Computed values

- NbSi2 [Cmcm], +2.4% biaxial strain in the (001) plane: r²SCAN lowest zone-centre optic mode frequency (negative when imaginary) 91.44 1/cm
- orthorhombic perovskite lanthanum yttrium oxide, (001) plane strained biaxially by +2.4%, remaining dimensions unchanged: r²SCAN lowest zone-centre optic mode frequency (negative when imaginary) 62.37 1/cm, mean electronic dielectric constant ε<sub>∞</sub> 4.215, direction-averaged n(0) 2.053
- rhombohedral K<sub>2</sub>ScInCl<sub>6</sub> [R-3, rhombohedral]: GGA-PBEsol elastic constant C<sub>44</sub> 6.11 GPa, highest Γ-point phonon frequency of the simulation cell 271.4 1/cm, Hill-averaged Poisson ratio 0.361, longitudinal sound speed in the polycrystalline material 3.222 km/s, transverse elastic wave velocity in the polycrystal 1.501 km/s, Θ<sub>D</sub> (elastic) 162.0 K
- GaAl3N4 [C2/m], at 4 GPa: r²SCAN (remark: without LO-TO splitting) highest-frequency Γ mode without LO–TO splitting 765 1/cm
- orthorhombic Ga<sub>2</sub>BiSbO<sub>8</sub> [Cmmm, orthorhombic]: r²SCAN hole conductivity effective mass (directional harmonic mean) 1.399 m₀
- tetragonal NaLaVO<sub>4</sub> [P4/nmm, tetragonal], uniaxially strained by -0.75% along [001]: optB88-vdW (remark: not the ground state) mean density of states in a window of roughly ±0.4 eV centred on E<sub>F</sub> 0.405 states/eV per atom, spin polarisation of the electronic states near the Fermi level 72.41 %, maximum atom-resolved spin moment 0.826 μB
- rhombohedral ordered In<sub>0.5</sub>Al<sub>0.5</sub>P<sub>0.75</sub>As<sub>0.25</sub> [R3m, rhombohedral], uniaxially strained by -1% along [0001]: mBEEF total energy per atom referenced to zero strain 0.899 meV/atom, uniaxial stress σ (positive in tension) -1.216 GPa
- rhombohedral Sc<sub>2</sub>Cu<sub>3</sub>In<sub>2</sub> [R-3m, rhombohedral]: HSE12s mean density of states in a window of roughly ±0.2 eV centred on E<sub>F</sub> 0.481 states/eV per atom
- monoclinic ordered CdS<sub>0.75</sub>Se<sub>0.25</sub> [Cm, monoclinic]: HSE calculated E<sub>gap</sub> 1.9 eV
- Ti4AgC2Sb [P-6m2]: PET-OMat-S (machine-learned potential) Hill shear modulus 57.15 GPa, aggregate Young's modulus Y (VRH) 148.6 GPa, elastic constant C<sub>11</sub> 222.1 GPa, elastic constant C<sub>12</sub> 86.22 GPa, elastic constant C<sub>13</sub> 75.99 GPa, elastic constant C<sub>33</sub> 195.8 GPa
- In2Al3As3P2 [R3m]: r²SCAN+D4 calculated E<sub>gap</sub> 1.8 eV
- RhCuAl6 [Fm-3m]: HSE E<sub>form</sub> -0.3 eV per atom